Relaxed structures from a DFT study of an ordered monolayer of the thiol C11H24OS (R-SH → RS* + H*, R = 11-hydroxyundecyl, H* on a surface anion) on bare rutile TiO2(110)

They can include metastable forms, forms that only their symmetry keeps from distorting, and reference structures, such as a clean host or a free molecule. Many lattices were held, and may come from another functional. Learned potentials proposed many of the starting structures, and made any amorphous part.

A slab (11 C, 28 H, 27 O, 1 S and 12 Ti atoms), relaxed in rev-vdW-DF2 with the first 18 atoms held:
79
Lattice="-6.2106 3.4867 0 -4.7614 -3.4867 0 0 0 48" pbc="T T F"
H -10.278 0.504 1
H -7.898 2.247 1
H -7.152 -0.232 1.433
H -4.771 1.511 1.433
O -8.488 1.582 1.391
O -6.107 3.325 1.391
O -6.676 -0.872 2.001
O -4.296 0.872 2.001
Ti -2.381 -1.743 3.27
O -4.321 -1.591 3.27
O -9.032 -0.152 3.27
Ti -5.486 0 3.27
Ti 0 0 3.27
O -1.94 0.152 3.27
O -6.651 1.591 3.27
Ti -3.105 1.743 3.27
O -6.676 -0.872 4.538
O -4.296 0.872 4.538
O -8.578 1.74 5.312
O -6.199 3.479 5.304
Ti -7.404 2.595 6.476
O -4.713 -1.025 6.571
O -8.605 -0.723 6.559
O -2.345 0.71 6.573
Ti -9.849 0.806 6.597
Ti -4.277 0.855 6.568
O -6.219 1.025 6.562
Ti -6.676 -0.865 6.688
O -10.951 0.003 7.883
O -8.559 1.718 7.854
O -6.676 -0.844 8.57
O -4.289 0.893 8.563
Ti -8.571 1.728 9.641
O -4.259 -1.58 9.931
Ti -5.412 0.045 9.926
O -1.949 0.112 9.933
Ti -3.149 1.736 9.943
O -8.995 -0.114 10.01
Ti -0.023 0.008 10.003
O -6.666 1.599 10.012
O -4.274 0.87 11.103
O -6.596 -0.945 11.181
H -6.065 -1.583 11.784
H -7.658 0.925 12.34
S -4.864 -3.102 12.378
H -2.387 -0.341 12.766
C -1.41 -0.578 13.228
C -7.382 1.401 13.296
H -8.479 -1.142 13.433
H -6.304 1.194 13.429
H -1.428 -0.152 14.245
H -9.244 1.078 14.346
C -8.134 -0.769 14.417
C -8.189 0.759 14.427
H -7.082 -1.102 14.526
H -4.455 0.151 14.594
H -7.823 1.137 15.401
H -5.283 2.411 15.377
C -4.23 2.097 15.523
C -4.159 0.571 15.577
H -3.107 0.261 15.73
H -5.226 -1.99 15.754
H -8.686 -0.97 16.502
H -6.081 0.246 16.533
C -4.921 -1.571 16.734
C -5.025 -0.047 16.676
H -1.208 -0.635 16.848
H -3.864 -1.872 16.871
H -6.827 -1.889 17.705
H -4.734 0.382 17.656
C -5.774 -2.203 17.836
C -0.925 -0.243 17.842
H -6.093 2.919 18.014
H -2.875 -0.572 18.714
O -7.918 1.168 18.749
H -5.46 -1.801 18.819
C -1.826 -0.888 18.878
H -8.565 0.745 19.342
H -1.531 -0.567 19.898

A slab (11 C, 28 H, 27 O, 1 S and 12 Ti atoms), relaxed in rev-vdW-DF2 with the first 18 atoms held:
79
Lattice="-6.2106 3.4867 0 -4.7614 -3.4867 0 0 0 48" pbc="T T F"
H -10.278 0.504 1
H -7.898 2.247 1
H -7.152 -0.232 1.433
H -4.771 1.511 1.433
O -8.488 1.582 1.391
O -6.107 3.325 1.391
O -6.676 -0.872 2.001
O -4.296 0.872 2.001
Ti -2.381 -1.743 3.27
O -4.321 -1.591 3.27
O -9.032 -0.152 3.27
Ti -5.486 0 3.27
Ti 0 0 3.27
O -1.94 0.152 3.27
O -6.651 1.591 3.27
Ti -3.105 1.743 3.27
O -6.676 -0.872 4.538
O -4.296 0.872 4.538
O -10.96 -0.005 5.305
O -8.578 1.743 5.315
Ti -7.401 2.604 6.48
O -4.716 -1.023 6.572
O -8.607 -0.721 6.559
O -2.347 0.712 6.575
Ti -9.843 0.812 6.591
Ti -4.281 0.856 6.568
O -6.222 1.027 6.562
Ti -6.677 -0.862 6.687
O -10.95 0.008 7.884
O -8.56 1.722 7.856
O -6.684 -0.845 8.572
O -4.298 0.892 8.563
Ti -8.552 1.748 9.642
O -4.257 -1.571 9.939
Ti -5.437 0.059 9.946
O -1.944 0.122 9.927
Ti -3.149 1.715 9.922
Ti -4.738 -3.44 10
O -9.009 -0.111 10.018
O -6.674 1.592 10.009
O -4.277 0.874 11.103
O -6.61 -0.947 11.184
H -6.166 -1.65 11.784
S -5.087 -3.26 12.379
H -8.086 0.606 12.364
H -3.706 -1.303 12.775
C -3.781 -2.304 13.238
C -8.63 0.496 13.318
H -8.761 -0.592 13.46
H -5.876 0.771 13.471
H -4.191 -2.156 14.253
C -7.779 1.078 14.449
H -7.763 2.18 14.364
C -6.341 0.559 14.454
H -6.344 -0.544 14.567
H -3.572 0.814 14.632
H -8.263 0.847 15.419
H -5.478 2.291 15.416
C -4.06 0.666 15.617
C -5.493 1.192 15.558
H -6.051 -2.58 15.808
H -4.084 -0.429 15.781
H -7.928 -1.079 16.546
H -5.978 1.023 16.541
C -3.213 1.315 16.712
C -1.792 0.756 16.785
H -3.806 -2.503 16.93
H -1.838 -0.343 16.924
H -3.711 1.186 17.692
H -5.676 -1.016 17.77
C -4.274 -2.664 17.922
C -5.702 -2.116 17.898
H -7.856 1.221 18.116
H -5.735 3.217 18.089
H -6.189 -2.295 18.875
H -3.412 -0.911 18.872
C -3.398 -2.013 18.986
O -8.257 0.982 18.973
H -3.78 -2.245 19.993

A slab (11 C, 28 H, 27 O, 1 S and 12 Ti atoms), relaxed in rev-vdW-DF2 with the first 18 atoms held:
79
Lattice="4.7614 3.4867 0 -3.8299 5.23 0 0 0 48" pbc="T T F"
H -3.136 5.734 1
H -0.756 7.477 1
H -0.01 4.998 1.433
H 2.371 6.741 1.433
O -1.346 6.812 1.391
O 1.035 8.555 1.391
O -1.915 2.615 2.001
O 0.466 4.358 2.001
Ti 0 0 3.27
Ti 2.381 1.743 3.27
O 0.441 1.895 3.27
Ti -0.725 3.487 3.27
O 2.821 3.639 3.27
O -1.89 5.078 3.27
Ti 1.656 5.23 3.27
O 0.491 6.821 3.27
O -1.915 2.615 4.538
O 0.466 4.358 4.538
O -3.801 5.208 5.313
O -1.424 6.95 5.304
O 0.047 2.447 6.542
O 2.432 4.193 6.544
Ti -2.63 6.074 6.482
Ti -1.895 2.594 6.564
O -1.459 4.495 6.588
O 0.934 6.248 6.587
Ti -0.31 7.772 6.589
Ti 0.486 4.336 6.694
O 0.001 0.021 7.858
O -1.423 6.971 7.879
O -1.858 2.568 8.557
O 0.516 4.307 8.574
Ti -3.804 5.218 9.647
Ti -0.736 3.413 9.949
O -1.907 5.053 9.942
Ti 1.737 5.244 9.915
O 0.554 6.838 9.883
O 0.468 1.853 10.011
O 2.873 3.602 10.029
Ti -1.412 6.944 9.989
O -1.911 2.619 11.097
O 0.451 4.41 11.185
H -0.033 5.087 11.786
H 0.634 8.25 12.13
S -1.189 6.646 12.374
H 2.326 4.256 12.899
C -0.018 7.922 12.964
H -0.184 1.875 13.072
C 3.091 3.877 13.597
H 0.651 7.432 13.69
H -2.166 3.107 13.928
C -0.712 1.518 13.975
H 0.031 4.232 14.213
H 2.55 3.521 14.493
C -1.428 2.691 14.641
H 0.072 1.132 14.653
C -0.482 3.801 15.095
H -1.954 5.369 15.224
H 2.756 5.811 15.511
H 0.329 6.41 15.516
H 0.316 3.362 15.726
C -1.186 4.908 15.875
H 2.088 2.312 16.449
C -0.238 5.997 16.372
H 4.354 3.413 16.626
H -1.72 4.467 16.738
H 0.516 5.548 17.046
C -0.947 7.133 17.104
C 3.82 3.038 17.52
H 2.302 4.582 17.495
H -0.244 2.255 17.673
H -1.461 6.728 17.996
C 3.078 4.202 18.182
H 0.773 7.877 18.197
C -0.768 1.87 18.562
O -1.48 3.003 19.096
H 2.547 3.841 19.086
H 0.006 1.527 19.278
H 2.739 6.179 19.844
